Simulation summary

Al [Fm-3m], random distribution of Mo on the Al sublattice, 2.9 per 100 lattice sites by GGA-PBEsol → shortest distance from Mo to the nearest Mo 2.87 Å, shortest distance from Mo to the nearest Al 2.66 Å, shortest distance from Al to the nearest Al 2.66 Å